First-principles data

* Sc in place of one Si atom in the top plane of the Si-terminated TaSi2(10-12) surface: rev-vdW-DF2 h_Sc above the clean-surface top atomic plane 0.51 Å, Sc displacement from the ideal lattice site 0.66 Å, r(Sc–nearest Si) 2.69 Å, r(Sc–nearest Ta) 2.87 Å, net Bader charge of Sc 1.09 e, maximum host-atom displacement Δr_max 0.17 Å